DFT results

gaseous NbI, name: niobium monoiodide by binary-encounter-Bethe (BEB) theory on Hartree-Fock orbitals with an ωB97M-V threshold (remark: not checked against measurements; Hartree-Fock's electronic state may differ from DFT's) -> total electron-impact ionization cross section at 50 eV 11.8 Å², total electron-impact ionization cross section at 70 eV 11.6 Å², total electron-impact ionization cross section at 100 eV 10.6 Å², total electron-impact ionization cross section at 200 eV 7.77 Å², total electron-impact ionization cross section at 500 eV 4.32 Å², total electron-impact ionization cross section at 1000 eV 2.57 Å²
H/Si(001)-(2×1), H-covered everywhere but the reaction site, reaction Si3H8(g) → Si2H5* + SiH3* (dissociative adsorption; Si2H5 goes to the Ge atom and SiH3 to the Si atom) at the two atoms of one dimer (bare Si and bare Ge), surface supercell of 2.36 nm² by HSE06-D3(BJ)//r2SCAN+rVV10 (remark: not checked against measurements) -> ΔE_ads before reaction (negative if bound) -0.82 eV, product energy referenced to the separated reactants -2.79 eV
a-In-Zn-O (cation ratio In:Zn = 1:1), O atom (neighbours In at 2.01 Å (which has 5 O), Zn at 2.08 Å (4 O), In at 2.12 Å (6 O), In at 2.38 Å (6 O)), defect-free, melt-quenched sample 2, broadened by 1 eV, energy scale aligned to the experimental peak of ZnO by LAK with a full core hole on r2SCAN geometries (remark: not checked against measurements; a learned potential made the glass) -> σ_peak (O K-edge absorption, 1st of 3 peaks) 0.89 Mb, O K-edge absorption cross section at the 2nd of 3 peaks 0.83 Mb, O K-edge NEXAFS cross section at the 3rd of 3 maxima 0.37 Mb
(0001) surface of β-Si₃N₄ with NH₂ and NH coverages of 6.0 and 6.0 nm⁻², Hf atom (in ClH4HfN2; bonded to 2 N and Cl, and to 4 N of the surface) of the adsorbed product of the step N-HfCl2(NH2)* + NH3 → N-HfCl(NH2)2* + HCl (earlier: HfCl4 binds at N-H and loses Cl as HCl, then NH3 replaces the grafted group's Cl with NH2, releasing HCl), surface coverage 0.67 nm⁻² by PBEsol ΔSCF on r2SCAN+rVV10 geometries (remark: its lab check passed, but had no case like this; its calibration, in a metal, may not carry over; the product may have lower forms; less sure for a transition metal in a compound) -> Hf 4f7/2 core-level binding energy (CLBE, from the surface's pre-adsorption vacuum level, aligned to one measured peak) 19.12 eV